Calculated properties

Calculations on ScNbC [No. 59] with DFT-r2SCAN yield a Sc-site Vzz of 2.72 ×10²¹ V/m², a Sc-site field-gradient asymmetry parameter of 0.37, a size of the Sc NMR quadrupolar coupling CQ of 14.5 MHz, a Sc NQR frequency ν_NQR (highest line) of 3.06 MHz, a Nb-site Vzz of -11.4 ×10²¹ V/m² and a Nb-site field-gradient asymmetry parameter of 0.16.

With DFT-r2SCAN, we obtain for ZrNb5C5 [No. 12] a ΔHf of -0.71 eV/atom.